## AgH2PSe2 [C2/m]
r2SCAN+rVV10 results
silver 4d occupation number per atom: 9.9
Ag 4d-band center vs. VBM (occupied states): -3.26 eV
phosphorus 3p occupation number per atom: 3.0
hydrogen 1s occupation number per atom: 0.9
H 1s-band center vs. VBM (occupied states): -6.68 eV
selenium 4p occupation number per atom: 4.6

## ScSiZn [Pnma]
r²SCAN results
heat of formation: -0.59 eV per atom

## Ag2As2GeSiZr2 [P-4m2]
r²SCAN results
magnitude of the As quadrupole coupling constant: 136 MHz
highest nuclear quadrupole resonance frequency of arsenic: 68.1 MHz

## SbTi [P6_3/mmc]
r²SCAN results
average Bader volume per Ti atom: 11.9 Å3
average Bader volume per Sb atom: 31.7 Å3

## Ag3GaLa4 [P4/mmm]
r²SCAN results
heat of formation: -0.36 eV per atom

## CaO4Sb2 [C2/m]
r2SCAN+rVV10 shifted to the HSE06 gap results
n∞: 2.07
optical dielectric constant: 4.30
real part of the complex refractive index at 589 nm: 2.15
static electronic birefringence: 0.134
optical birefringence at 589 nm: 0.160
Abbe number (νd): 19

## Co3RhSb4 [P2/m], 121Sb Mössbauer spectrum
r²SCAN results
average isomer shift relative to InSb: 1.13 mm/s

## Sb2YbZn2 [P-3m1]
r2SCAN+rVV10 results
rigidity modulus: 19.9 GPa
modulus of elasticity in tension: 53.4 GPa
negative ratio of transverse to axial strain: 0.34
mass density: 7.40 g/cm³
bulk modulus under hydrostatic loading: 55.0 GPa
universal elastic anisotropy (AU): 0.64

## RhTaTiW [P4mm]
r²SCAN results
electric field gradient (EFG) Vzz at titanium nuclei: 0.08 ×10²¹ V/m²
ηQ(Ti): 0.00
magnitude of the Ti quadrupole coupling constant: 0.464 MHz
highest nuclear quadrupole resonance frequency of titanium: 0.100 MHz
electric field gradient (EFG) Vzz at tantalum nuclei: 2.39 ×10²¹ V/m²
ηQ(Ta): 0.00

## Cl6Cs2LaNa [C2/m]
r2SCAN+rVV10 results
dNN(Na–Cl): 2.71 angstrom
dNN(La–Cl): 2.76 angstrom
dNN(Cs–Cl): 3.53 angstrom

## GePt2 [P4/nmm]
r²SCAN results
heat of formation: -0.32 eV per atom

## CoTaTe4 [Pmn2_1]
r2SCAN+rVV10 results
density of electronic states at εF: 0.14 per eV per atom

## LaCrFe11 [Imm2]
r²SCAN results
lanthanum 5d occupation number per atom: 2.7
band center ε_5d − EF of occupied La states: -2.55 eV
lanthanum 4f occupation number per atom: 0.2
band center ε_4f − EF of occupied La states: -1.64 eV
chromium 3d occupation number per atom: 4.9
band center ε_3d − EF of occupied Cr states: -2.95 eV

## Au2BaCaGe2 [P-3m1]
r²SCAN results
unscreened intraband plasma energy: 3.47 eV
smallest principal Drude plasma energy ħω_p: 3.07 eV
lowest plasmon frequency: 11.68 eV
percentage of solar radiation absorbed by an opaque slab: 52 %
T_vis of a 10 nm film: 28 %
spectral extent of optical hyperbolicity: 0.00 eV

## Mg3O4Zn [P-43m]
r²SCAN results
electric field gradient (EFG) Vzz at magnesium nuclei: -0.061 ×10²¹ V/m²
ηQ(Mg): 0.00
magnitude of the Mg quadrupole coupling constant: 0.292 MHz
highest nuclear quadrupole resonance frequency of magnesium: 0.088 MHz
electric field gradient (EFG) Vzz at zinc nuclei: 0.00 ×10²¹ V/m²
electric field gradient (EFG) Vzz at oxygen nuclei: 3.69 ×10²¹ V/m²

## Mg9InSn2 [P4/mmm]
r²SCAN results
average Bader charge of Mg: 1.18 e
average Bader charge of In: -3.52 e
average Bader charge of Sn: -3.55 e

## C7H16F3NO3S [P-1]
r2SCAN+rVV10 results
E(VB) − E(VB−1): 0.07 eV

## CuFO3V [P-1]
r2SCAN+U results
heat of formation: -1.97 eV per atom

## Zr2RhGa3 [Cm]
r²SCAN results
dNN(Rh–Ga): 2.46 angstrom
Ga–Ga nearest-neighbor distance: 2.52 angstrom
dNN(Zr–Ga): 2.90 angstrom

## ZnIn9Bi2 [P4/mmm]
r²SCAN results
heat of formation: 0.05 eV per atom

## GaI4LiNa2 [P2/m]
r2SCAN+rVV10 results
gallium 4s occupation number per atom: 2.0
Ga 4s-band center vs. VBM (occupied states): -3.33 eV
gallium 4p occupation number per atom: 1.1
iodine 5p occupation number per atom: 5.5
I 5p-band center vs. VBM (occupied states): -2.19 eV

## TaV4W3 [Pmmm]
r²SCAN results
density of states at the Fermi level with spin-orbit coupling: 1.03 per eV per atom
E_coh (SOC): 6.15 eV per atom

## C2NO3Y6 [C2/m]
r²SCAN results
real permittivity ε′ at 633 nm: 5.4
dielectric loss factor ε″ at 633 nm wavelength: 3.6

## F6InMnNa [P4_2nm]
r2SCAN+U results
fluorine 2p occupation number per atom: 5.7
F 2p-band center vs. VBM (occupied states): -3.93 eV